Calculated properties

crystal & symmetry & system & theory & remark & result \\
\hline
wurtzite Al$_{0.75}$Sc$_{0.25}$N(0001) film sandwiched between two V(110) electrodes under short-circuit boundary conditions & - & 8 cation planes thick, ordered alloy with zigzag chains of the rarer cation, bcc V strained to fit the film, single domain, at the interface that the polarization points toward & r²SCAN+rVV10 & not checked against measurements; the electrode is strained by up to 5.3%; an interface reacted & surface density of contacts between the film's N and the electrode's V 15.3 per nm²; shortest N(film)–V(electrode) distance 1.94 Å; mean contact distance between the film's nitrogen and the electrode's vanadium atoms 2.06 Å; surface density of contacts between the film's Al and the electrode's V 26.5 per nm²; shortest Al(film)–V(electrode) distance 2.62 Å; mean contact distance between the film's aluminum and the electrode's vanadium atoms 2.82 Å \\
cubic calcium difluoride & Fm$\bar{3}$m & Sn$_{Ca}$–Va$_{Ca}$ complex, in the lowest form on its migration path & r2SCAN & a rival form or path lies close; not checked against measurements & lowest principal elastic dipole moment at charge 0 (positive sign: defect expands the lattice) -0.5 eV; intermediate eigenvalue of the elastic dipole tensor in charge state 0 (positive for lattice expansion) 1.3 eV; maximum eigenvalue of the elastic dipole tensor P$_{ij}$ for q = 0 (positive = expansive) 1.7 eV \\
non-crystalline Ga-Zn oxide of metal composition Ga:Zn = 1:1 & - & 14 O atoms (those within 4 Å of the defect) at an O vacancy holding one H (charge +1; as H on metal; the missing O was bonded to 2 Ga and 1 Zn; nearest metals Ga at 1.6 Å, Ga at 2.0 Å, Zn at 2.5 Å, Zn at 3.1 Å and Zn at 3.3 Å) & r2SCAN & not checked against measurements; a learned potential made the glass; without the cell's charged background, about 0.2 eV higher per unit of positive charge & average initial-state O 1s BE shift vs. the same atoms in the defect-free cell 0.28 eV \\
Na monomer on Rh(111) & - & - & RPBE & the same calculation in r2SCAN+rVV10 missed its lab check on barriers & ΔE$_{hop}$, easy direction 0.014 eV \\
non-crystalline Ga-Zn oxide of metal composition Ga:Zn = 1:5 & - & O atom (bonded to 1 Ga and 2 Zn; 2.70 Å from the defect) at an O vacancy with one H 2.3 Å away (charge -1; as H on metal; the missing O was bonded to 1 Ga and 3 Zn; the metals nearest to the vacant site are Zn at 1.3 Å, Ga at 1.5 Å, Zn at 2.0 Å, Zn at 2.4 Å and Zn at 3.5 Å) & HSE06 on r²SCAN geometries & such values missed their lab check; a learned potential made the glass; metals trap two of the electrons, and in HSE06 such forms are almost never as stable as charge +1 & ¹⁷O C_Q 5.20 MHz \\
bare Mo(110) surface & - & surface Mo atom (bonded to 10 Mo, and to Si of the adsorbate; level with the adsorbate-free surface's top heavy atom; one of 2 alike) beside reacted SiH3Cl (split into SiH2 (on Mo), H (on Mo) and Cl (on Mo)), coverage 0.89 per nm² & PBEsol ΔSCF on r²SCAN+rVV10 geometries & its lab check passed, but had no case like this; other products may be lower & Mo 3d5/2 core-level binding energy relative to E$_{F}$ (calibrated against one experimental peak) 227.63 eV; molybdenum 3d5/2 core-electron binding energy shift (ΔCEBE) from the same level in the substrate -0.27 eV \\
gaseous WCl4(OiPr)2 & - & name: tetrachlorodiisopropoxotungsten & binary-encounter-Bethe (BEB) theory on G0W0 levels//ωB97X-D3(BJ) & not checked against measurements & electron-impact ionisation rate coefficient for Maxwellian electrons at kT = 2 eV 7.6e-16 m³/s; electron-impact ionisation rate coefficient for Maxwellian electrons at kT = 3 eV 7.1e-15 m³/s; electron-impact ionisation rate coefficient for Maxwellian electrons at kT = 5 eV 5e-14 m³/s; electron-impact ionisation rate coefficient for Maxwellian electrons at kT = 10 eV 2.7e-13 m³/s \\
monoclinic gallium sesquioxide & - & S$_{O}$–S$_{O}$ complex, charge +1, spin 1/2, on the O site with 3 Ga at a mean 1.91 Å and the O site with 3 Ga at a mean 1.91 Å, about Ci symmetry, nucleus: Ga with 3 O at 1.81 to 1.83 Å and 1 S at 2.22 Å, 2.22 Å from the atom with the most spin, mean of 2 alike & HSE06 & this charge is never the stable one & ⁶⁹Ga quadrupolar coupling constant C$_{Q}$ 25.1 MHz; quadrupolar asymmetry parameter η$_{Q}$ 0.66; N↑ − N↓ in the atom's Voronoi cell -0.002 electrons; s-orbital spin population in the atom's PAW sphere -0.002 electrons; spin-up minus spin-down p occupation in the atom's PAW sphere -0.003 electrons \\
single tungsten adatom on the fluorine-terminated (111) surface of silicon (one fluorine atom per top-layer atom) & - & - & rev-vdW-DF2 & the same calculation in r2SCAN+rVV10 missed its lab check on barriers; the adatom is metastable, as it's lower once it enters or rearranges the surface; it may sink or react before it hops; assumes that the spin changes freely along the path; an idealized termination & ΔE$_{hop}$, easy direction 1.935 eV \\
the aqueous cleavage of the Si-O bond of Si(OH)F2-OSiH3 (a cluster model of SiO2) by OH⁻ & - & 2 further explicit waters, etchant at 1 mol/L, associative path & ωB97M-V/SMD//B3LYP-D4 & this method missed its lab check; the change with temperature is unreliable & effective activation Gibbs energy at 80 °C (maximum rise above the lowest preceding minimum, reactants included) 54.2 kJ/mol; common logarithm of the transition-state theory (TST) rate per bond per second in 1 molar etchant at 80 °C 4.9 \\
gas-phase protolysis SiH3N(CH3)2 + CH3C(O)OH → SiH2(N(CH3)2)(OC(CH3)(O)) + H2 & - & - & ωB97X-D3(BJ) & - & Si–O internuclear separation for the new bond in the first-listed product 1.71 Å; first-product Mayer bond order for the newly created Si–O bond 1.02; Hirshfeld partial charge on the Si atom of the first product 0.42 e; second-product H–H separation for the newly formed bond 0.76 Å; H–H Mayer bond order (newly formed bond, second product) 1.00 \\
am-HfO$_{2}$ with a surface F concentration of 6.7 at./nm² & - & F atom (bonded to 4 Hf of the surface) of reacted NF3 (split into NO (with O from the slab, with no bond to the surface) and 3 × F (on Hf)), coverage 0.84 per nm² & r²SCAN ΔSCF on r²SCAN+rVV10 geometries & not checked against measurements; one small patch, and a learned potential made the glass; the surface is metastable, as it has a lower form; other products may be lower & E$_{B}$(F 1s) − E$_{B}$(F 1s, F bonded to N in NF$_{3}$ gas) -3.52 eV; initial-state term of ΔE$_{B}$(F 1s) relative to F attached to N in NF$_{3}$ gas -1.46 eV; core-hole screening part of the F 1s CLS relative to F bonded to N in an isolated NF$_{3}$ molecule -2.06 eV \\
CuZn & Pm-3m & in tension along [111], other stresses relaxed & RPBE & past the first instability in r2SCAN & σ$_{true}$ (tension, ε = 5%) 6.92 GPa; σ$_{true}$ (tension, ε = 7.5%) 9.04 GPa; σ$_{true}$ (tension, ε = 10%) 10.2 GPa; σ$_{true}$ (tension, ε = 12.5%) 11.5 GPa; σ$_{true}$ (tension, ε = 15%) 11.9 GPa; σ$_{true}$ (tension, ε = 17.5%) 12.1 GPa \\
thermal ALD of ZrAl3 on Al-terminated D023-ZrAl3(110) from ZrCl4, then AlCl3, then H2 & - & doses: 10 Pa for 2 s then 100 Pa for 10 s then 100 Pa for 10 s, with 5 s purges & a mean-field microkinetic model on rev-vdW-DF2 (worse than guessing on published processes) & this model missed its lab check; etching; that may be false, as this functional puts deposition too far uphill; the amount may depend on the film's assumed reach & net Al atom uptake per ALD cycle at 400 °C -11 atoms/nm²; net Zr atom uptake per ALD cycle at 400 °C -3.8 atoms/nm² \\
O diffusion along the Σ7 (21-30)[0001] symmetric tilt grain boundary in hcp Ru & - & - & r2SCAN & this method missed its lab check & excess energy of O on a substitutional site over the most favorable O configuration there 0.40 eV; interstitial O energy relative to the most stable O site there 0.00 eV \\
GaF3(01-12) at its sixfold site & - & reaction Ga* + 3 F* + CH3OH(g) → Ga vacancy + GaF2(OCH3)(g) + HF(g) at a top Ga atom (originally bonded to 6 F), 2.01 nm² cell & RPBE//r²SCAN+rVV10 & r2SCAN+rVV10 missed its lab check on which materials etch & overall reaction energy, normalized per atom removed 2.31 eV \\